Formula	Symmetry	Case	Functional	Result
HfRuFeGe	F-43m, cubic	fixed TiRuFeGe cell	GGA-PBEsol	largest spin moment on one atom 0.000 μB
spinel Li2MoO4	-	-	B3PW91	calculated band gap 5.9 eV
SrNiRuGe2	I-4m2, tetragonal	(100)-plane biaxial strain: +1.6%	PET-OMat-S (machine-learned potential)	volume 19 Å³ per atom
C12H4F4At2O2	P-1	-	HISS	calculated smallest direct gap 2.223 eV